First-principles data

At the ωB97M-V//ωB97X-D3(BJ) level, gaseous Zr(NMe2)3(OSiH3) (name: tris(dimethylamido)(siloxo)zirconium) (remark: not checked against measurements; the ion is at best metastable) shows an EA_adiab of -0.31 eV and an anion VDE of 0.70 eV.

According to ωB97M-V//ωB97X-D3(BJ), gaseous Sb(NCO)2 (name: bis(isocyanato)antimony) (remark: not checked against measurements) has an EA_adiab of 2.09 eV.

According to r²SCAN-D4//ωB97X-D3(BJ), gaseous SiF3(iPr-amd) (name: (N,N'-diisopropylacetamidinato)trifluorosilane) (remark: not checked against measurements; the ion is at best metastable; a dipole-bound anion wouldn't show in this basis) has an EA_adiab of 0.06 eV.

According to r²SCAN-D4//ωB97X-D3(BJ), gaseous TaOCl (name: chlorooxotantalum) (remark: not checked against measurements; a ground state's spin is unsure; lacks the spin-orbit correction; lacks much of the ion's spin-orbit lowering) has an EA_adiab of 1.65 eV.

According to r²SCAN-D4//ωB97X-D3(BJ), gaseous W(PH3) (name: (phosphine)tungsten) (remark: not checked against measurements; a ground state's spin is unsure; the neutral has a lower form; this method's vertical and adiabatic electronic energies are in an impossible order, so at least one is poor) has an AEA (anion rearranges) of 2.26 eV.

According to CCSD(T)//ωB97X-D3(BJ), gaseous VO (name: vanadium monoxide) (remark: spin-contaminated) has an EA_adiab of 1.20 eV.